DFT results

compound & space group & system & method & remark & result \\
\hline
ordered Mg$_{0.25}$Zn$_{0.75}$Se & No. 215 & Sn$_\text{Se}$, ordered phase of the alloy & DFT (r2SCAN) & a lower state may be missing; the spin is unsure & unpaired electron number in the q = +4 state 0.0 \\
ferroelectric NbLiO$_3$ & - & Co$_\text{Nb}$ & DFT (r2SCAN) & - & unpaired electron number in the q = +5 state 3; unpaired electron number in the q = +4 state 0.0; unpaired electron number in the q = +3 state 1; unpaired electron number in the q = +1 state 3; unpaired electron number in the q = -3 state 3 \\
InAl3P4 & P-43m & interstitial Mn, an ordered alloy & DFT (r2SCAN) & a lower state may be missing & unpaired electron number in the q = +2 state 5; unpaired electron number in the q = +1 state 4; unpaired electron number in the q = 0 state 3; m$_{loc}$(Mn), q = +2, PAW-sphere projection 3.93 μB; m$_{loc}$(Mn), q = +1, PAW-sphere projection 3.61 μB; m$_{loc}$(Mn), q = 0, PAW-sphere projection 3.09 μB \\
ordered ZnSe$_{0.25}$S$_{0.75}$ & No. 215 & C$_\text{Zn}$, ordered phase of the alloy & DFT (r2SCAN) & - & unpaired electron number in the q = +2 state 0.0; unpaired electron number in the q = +1 state 1; unpaired electron number in the q = 0 state 0.0; unpaired electron number in the q = -1 state 1; unpaired electron number in the q = -2 state 0.0; m$_{loc}$(C), q = +1, PAW-sphere projection 0.42 μB \\
YAG (Y3Al5O12) & Ia-3d & Se on O's site & DFT (r2SCAN) & - & unpaired electron number in the q = +6 state 0.0; unpaired electron number in the q = +4 state 0.0; unpaired electron number in the q = +2 state 0.0; unpaired electron number in the q = +1 state 1; unpaired electron number in the q = 0 state 0.0; m$_{loc}$(Se), q = +1, PAW-sphere projection 0.38 μB \\